[PBE+D3(BJ)] AlBNAs (P6̄m2): ΔEf = -0.16 eV per atom
[LDA] sodium oxide (Pn3̄m): ΔEf = -1.22 eV per atom [measured: Na2O (Fm-3m): formation enthalpy = -414.22 kJ/mol, or -1.431 eV/atom (298.15 K)]
[r2SCAN] CsSnP (P6₃mc): ΔEf = -0.41 eV per atom
[PBEsol] Sc2Nb2AuAg (Cm) (remark: doubtful: it includes the strain energy of another functional's geometry): ΔEf = -0.11 eV per atom
[PBE] GeSiO₄ (I4₁md) (remark: doubtful: it includes the strain energy of another functional's geometry): ΔEf = -2.05 eV per atom
[MACE-MPA-0 (machine-learned potential)] MgCd₃Se₂S₂ (Cmm2), (1+1) SL: ΔEf = -0.81 eV per atom
[PBEsol] PtRuNi₂Si₂Ge₂ (Pm), (1+1) SL: ΔEf = -0.45 eV per atom
[r2SCAN] CaMg₂Sb₂ (P3̄m1): ΔEf = -0.88 eV per atom
[RPBE] Ti₄AlGaC₂ (P6̄m2), (1+1) SL (remark: doubtful: it includes the strain energy of another functional's geometry): ΔEf = -0.74 eV per atom
[MACE-MPA-0 (machine-learned potential)] niobium diselenide, sheet (remark: doubtful: it includes the strain energy of another functional's geometry): ΔEf = -0.85 eV per atom
[PET-OMAD-S+D3(BJ) (machine-learned potential)] molybdenum diselenide, sheet: ΔEf = -0.53 eV per atom
[PBEsol] PdNiTe2Se2 (P2), 2 + 2 superlattice: ΔEf = -0.28 eV per atom
[LDA] HfZrTaNbSe₈ (Pm), (2+2) SL (remark: doubtful: it includes the strain energy of another functional's geometry): ΔEf = -1.08 eV per atom
[PBEsol] BiAlO₃ (R3m): ΔEf = -2.20 eV per atom
[PET-OMAD-S (machine-learned potential)] germanium carbide, sheet (remark: doubtful: it includes the strain energy of another functional's geometry): ΔEf = 0.86 eV per atom
[SevenNet-0 (machine-learned potential)] TaTiRu₂Rh₂Co₂ (Pmmm), (1+1) SL: ΔEf = -0.35 eV per atom